rev-vdW-DF2 predicts that the band of the Mo-Cl stretch of Cl bonded to Mo and Ru (one mode per cell) at the reacting site after the step MoOCl4 → MoOCl3* + Cl* on Ru(0001) with no preadsorbed species (1.0 nm² supercell) (remark: the product may have lower forms) has an average length of the stretching bonds of 2.368 Å.
r2SCAN+rVV10 gives the band of the symmetric C-H stretch of CH3 bonded to N (4 modes per cell) at the reacting site after the step Si-H* + HfCp(NMe2)3 → Si-Hf(C5H5)(NMe2)2* + HNMe2 on Si(100)-(2×1), with one H on each dimer atom (1.2 nm² cell) (remark: the product may have lower forms) an average length of the stretching bonds of 1.101 Å and an interatomic force constant along the bond axis, from the Cartesian Hessian of 27.5 eV/Å².
PBEsol gives the band of the As-H stretch of AsH2 bonded to Ge (2 modes per cell) at the reacting site after the step AsH3(g) → AsH2* + H* (at two bonded surface atoms (bare Ge and bare Ge)) on otherwise H-terminated Ge(110) (1.4 nm² supercell) (remark: the product may have lower forms) an average length of the stretching bonds of 1.533 Å.
r2SCAN+rVV10 gives the band of the Si-O stretch of O bonded to Hf and Si (mixed with the Hf-O stretch of O bonded to Hf and Si; motion of the slab's own bonds; one mode per cell) at the reacting site after the step O-Hf(C5H5)(NMe2)2* → O-HfH(C5H5)(NMe2)* + MeN=CH2 (earlier: HfCp(NMe2)3 binds at O-H and loses NMe2 as HNMe2) on α-cristobalite SiO2(101) with a single-silanol density of 4.9 nm⁻² (1.6 nm² supercell) (remark: the product may have lower forms) an average length of the stretching bonds of 1.606 Å, an interatomic force constant along the bond axis, from the Cartesian Hessian of 26.3 eV/Å² and an assigned motion's contribution to the vibrational band of 57 %.